Simulation summary

crystal, symmetry, system, theory, result
ScGa2BAs4, Pm, -, PBE, volume per atom 22 Å³/atom
In2PAs, Pmn21, strained +2.25% in shear between [010] and [001], r²SCAN, strain-induced change in total energy 1.105 meV atom⁻¹; stress in shear 0.581 GPa